Computed values

monoclinic Na3Zn2SbO6 [#12] was studied in DFT-r2SCAN, where its magnetic moment equals 0.00 μB/atom.
hexagonal GaTa3Se6 [#182] was studied in DFT-r2SCAN, where its magnetic moment equals 0.00 μB/atom.
Within LAK, triclinic Sr21Zn41Si3P40 [#1] is found to have a magnetic moment of 0.00 μB/atom.
Within r2SCAN+rVV10, CsLiO [Cmce] is found to have a magnetic moment of 0.00 μB/atom.
Within DFT-r2SCAN, hexagonal Sc4HfN3 [#194] is found to have a magnetic moment of 0.00 μB/atom.
Within r2SCAN+rVV10, trigonal ScAl2Se4 [#164] is found to have a magnetic moment of 0.00 μB/atom.
Within DFT-r2SCAN, tetragonal Sc7ThN8 [#123] is found to have a magnetic moment of 0.00 μB/atom.
orthorhombic Na2Ca9Sn3O4 [#65] was studied in r2SCAN+rVV10, where its magnetic moment equals 0.00 μB/atom.
tetragonal Rh2In2Sn [#116] was studied in DFT-r2SCAN, where its magnetic moment equals 0.00 μB/atom.
orthorhombic Rb3Mg2ZnAs3 [#63] was studied in HSE06+D3, where its magnetic moment equals 0.00 μB/atom.
Within r2SCANh, Ni27MnO28 [C2/m] (remark: the magnetic order is undecided) is found to have a magnetic moment of 0.05 μB/atom.
Within DFT-r2SCAN, triclinic CaMgAl2Si2N6 [#1] is found to have a magnetic moment of 0.00 μB/atom.
orthorhombic MgAl2GeP4 [#31] was studied in DFT-r2SCAN, where its magnetic moment equals 0.00 μB/atom.
monoclinic Nb2Sb3S4 [#11] was studied in r2SCAN+D3, where its magnetic moment equals 0.00 μB/atom.
Within DFT-HSE06, TlTaO4 [P2/c] is found to have a magnetic moment of 0.00 μB/atom.
Pt3InSn5 [C2/c] was studied in DFT-r2SCAN, where its magnetic moment equals 0.00 μB/atom.
Ba2MnPd2 [P-3m1] was studied in DFT-r2SCAN, where its magnetic moment equals 0.00 μB/atom.
trigonal Ca23HgSb8(BO3)8 [#143] was studied in r2SCANh, where its magnetic moment equals 0.00 μB/atom.
hexagonal ErScNi [#189] was studied in DFT-r2SCAN (remark: 4f moments left out), where its magnetic moment equals 0.00 μB/atom.
Within DFT-HSE06, Na3CaY3O7 [R3] is found to have a magnetic moment of 0.00 μB/atom.
rhombohedral PbNiO3 [#148] was studied in DFT-HSE06 (remark: the magnetic order is undecided), where its magnetic moment equals 0.00 μB/atom.
Sr4GeP4 [P-43n] was studied in DFT-r2SCAN, where its magnetic moment equals 0.00 μB/atom.
monoclinic WOs2Ir [#10] was studied in DFT-r2SCAN, where its magnetic moment equals 0.00 μB/atom.
CaBi2O4 [C2/m] was studied in r2SCAN+U, where its magnetic moment equals 0.00 μB/atom.